DFT results

## HgZnSSe (P3m1), (11-20) surface, 4.1 Å film
optB88-vdW results
ionization potential: 6.2 eV